Simulation summary

Calculations on Al₅GaP₆ in P31m (+0.8% biaxial strain in the (0001) plane) with PBEsol yield a cell volume per atom of 20.8 Å³ per atom.